PBEsol gives InSc₂CuN in P4/mmm a density of states within about 0.2 eV of the Fermi energy of 0.491 states/eV per atom, a G_Hill of 68.71 GPa, a Hill Young's modulus E_H of 172.6 GPa, a second-order elastic constant C11 of 231.4 GPa, a second-order elastic constant C12 of 56.22 GPa and a second-order elastic constant C13 of 84.58 GPa.
HSEsol gives MoWSiGe₃ in Cm a density of states within about 0.2 eV of the Fermi energy of 0.071 states/eV per atom, a G_Hill of 183.6 GPa, a Hill Young's modulus E_H of 428.4 GPa, a Poisson's ratio ν_H in the Hill approximation of 0.167, a longitudinal wave velocity of the polycrystalline aggregate of 6.696 km s⁻¹ and a v_t (polycrystal) of 4.234 km s⁻¹.
PBEsol predicts that SbCoF₆ in R-3 has a density of states within about 0.2 eV of the Fermi energy of 0.989 states/eV per atom, a degree of spin polarisation around E_F of -84.54 % and a highest spin magnetic moment among all atomic sites of 2.561 Bohr magnetons.
HSE06 predicts that AlHf₂Si₂ in Immm (-0.8% isotropic strain within the (010) plane) has a density of states within about 0.2 eV of the Fermi energy of 0.327 states/eV per atom, a ΔE vs. the undeformed cell of 1.781 meV/atom and an average in-plane stress (tensile positive) of -2.210 GPa.
AM05 gives Ag₃PdSc₄ in P4/mmm a density of states within about 0.2 eV of the Fermi energy of 0.840 states/eV per atom.
rev-vdW-DF2 predicts that GaCdBaGe₂ in I-4m2 has a density of states within about 0.2 eV of the Fermi energy of 0.362 states/eV per atom.
revTPSS predicts that GaY₃Se₂ in Immm (+2% isotropic strain within the (001) plane) has a density of states within about 0.2 eV of the Fermi energy of 0.251 states/eV per atom.
r²SCAN+rVV10 gives Ir5Pt3 in P4/mmm (on the lattice of Ir5Rh3) a density of states within about 0.2 eV of the Fermi energy of 1.121 states/eV per atom.
LDA predicts that Ti₂CSb in P6₃/mmc has a density of states within about 0.2 eV of the Fermi energy of 0.675 states/eV per atom.
LDA gives Al₃NbTi₂ in P-3m1 a density of states within about 0.2 eV of the Fermi energy of 0.650 states/eV per atom.
r²SCAN predicts that ordered BaMg₁.₅Zn₀.₅ in R-3m has a density of states within about 0.2 eV of the Fermi energy of 1.012 states/eV per atom, a Drude plasma energy ħω_p averaged over directions of 3.592 eV, a basal-plane Drude plasma energy ħω_p of 3.442 eV, an intraband plasma energy for polarisation parallel to the c axis of 3.873 eV, a directionally averaged resistivity–mean free path product of 14.26 10⁻¹⁶ Ω m² and an in-plane ρ_0 × λ (⊥ c) of 15.83 10⁻¹⁶ Ω m².
r²SCAN-L gives ordered In₀.₈₇₅Al₀.₁₂₅ in Fm-3m (remark: doubtful) a density of states within about 0.2 eV of the Fermi energy of 0.478 states/eV per atom.
optB86b-vdW gives Rh₃Mg₃Ge in R-3m a density of states within about 0.2 eV of the Fermi energy of 0.187 states/eV per atom.
LDA predicts that CuY₂Mg in P4/mmm (same cell size and shape as MgY₂Ag) has a density of states within about 0.2 eV of the Fermi energy of 1.112 states/eV per atom and a mean magnitude of the group velocity on the Fermi surface of 2.519 10⁵ m/s.
PBEsol predicts that ordered VW₀.₅Mo₀.₅ in Fm-3m (same cell size and shape as Ta₂WMo) has a density of states within about 0.2 eV of the Fermi energy of 1.024 states/eV per atom and a mean magnitude of the group velocity on the Fermi surface of 4.737 10⁵ m/s.
PBEsol predicts that TaAs in Immm has a density of states within about 0.2 eV of the Fermi energy of 0.529 states/eV per atom, a mean magnitude of the group velocity on the Fermi surface of 4.935 10⁵ m/s, a Drude plasma energy ħω_p averaged over directions of 4.773 eV and a directionally averaged resistivity–mean free path product of 12.11 10⁻¹⁶ Ω m².